Calculated properties

CsK₂Np₃S₈ [Pc] by r2SCAN+rVV10 -> E_f -1.62 eV per atom
Eu₂IS [R-3m] by r2SCAN+rVV10 -> E_f -1.95 eV per atom
AlGa₅Y [P4/mmm] by r2SCAN -> E_f -0.22 eV per atom
Cl₂PS₄Tl₅ [Amm2] by r2SCAN+rVV10 -> E_f -0.70 eV per atom
As₄Cu₂Hf₂Pd₂Zr [Pm] by r2SCAN -> E_f -0.71 eV per atom
CsO₅PV [P2₁2₁2₁] by r2SCAN+U -> E_f -2.56 eV per atom
cubic cesium perchlorate by r2SCAN -> E_f -0.74 eV per atom; vs experiment: CsClO4 (Pnma): formation enthalpy = -443.1 kJ/mol (298 K)
C₅H₈N₄O [P2₁/c] by r2SCAN+rVV10 -> E_f -0.19 eV per atom
Li₂O₆PtTe [Pnn2] by r2SCAN -> E_f -1.39 eV per atom
Ba₂CaF₂O₂ [I4/mmm] by r2SCAN -> E_f -3.40 eV per atom
Hf₂Ni₁₂Si₇ [P-3] by r2SCAN -> E_f -0.63 eV per atom
GaIr₅Mg₂Si₂ [P4/mbm] by r2SCAN -> E_f -0.60 eV per atom
D03 triiron silicide by r2SCAN -> E_f -0.20 eV per atom; vs experiment: formation enthalpy = -93.8 kJ/mol (298 K)
CsPdS [C2/m] by r2SCAN+rVV10 -> E_f -0.85 eV per atom
Au₂La₄PtRh [P2/m] by r2SCAN -> E_f -0.94 eV per atom
P₅Zr [P2₁/m] by r2SCAN -> E_f -0.47 eV per atom